ordered BaTe<sub>0.6</sub>S<sub>0.2</sub>Se<sub>0.2</sub> in Cm, no. 8 by MS-B86bl -> calculated lowest direct band-gap energy E<sub>dir</sub> 2.303 eV
Mn3FeNi2 in P4/mmm, +3% biaxial strain in the (110) plane by DFT-LDA -> magnetic moment 1.98 μB/atom
Au<sub>4</sub>Nb in I4/m, no. 87 by PET-OMat-S (machine-learned potential) -> C<sub>44</sub> 47.26 GPa, Hill-averaged Poisson ratio 0.399, longitudinal wave velocity of the polycrystalline aggregate 3.410 km/s, aggregate shear-wave velocity V<sub>S</sub> 1.399 km/s, Debye temperature (elastic) 180.5 K
Ag<sub>2</sub>Pt in I4/mmm, no. 139 by PET-MAD-S 1.6 (machine-learned potential) -> formation enthalpy 0.00 eV per atom